1. YBiSb<sub>4</sub>O<sub>8</sub>BrCl (I4mm): PBEsol mean electronic relative permittivity 7.005, long-wavelength refractive index (mean over directions) 2.647
2. ordered GaTe<sub>0.5</sub>S<sub>0.5</sub>, neutral S vacancy in a sheet, 32-atom supercell: r2SCAN electron affinity 4.57 eV
3. HfTiS2Se2 (Pm), sheet, 1 layer: r2SCAN+D3(BJ) mean distance to the nearest neighbour 2.496 Å, height between the outermost atoms 3.131 Å, lattice constant a 3.591 Å, lattice constant b 6.211 Å
4. Mg2Ga (P-62m): r2SCAN density of states within about 0.2 eV of the Fermi level 0.351 states/eV per atom
5. low-pressure Mg<sub>3</sub>BN<sub>3</sub>, Ga replacing B, on 1 of 8 sublattice sites: HSE06 calculated widest gap near the Fermi level 2.349 eV, calculated gap between filled and empty levels 2.349 eV
6. NbWCl<sub>8</sub> (C2): r2SCAN+D3(BJ) formation energy -1.31 eV/atom
7. MgPt<sub>2</sub>Si<sub>2</sub> (010) surface (C2/m), slab thickness = 13.7 Å: WC density of states within about 0.2 eV of the Fermi level 0.321 states/eV per atom
8. YHf<sub>5</sub>In<sub>8</sub> (Cmmm), small pair separation: PBEsol density of states within about 0.4 eV of the Fermi level 0.652 states/eV per atom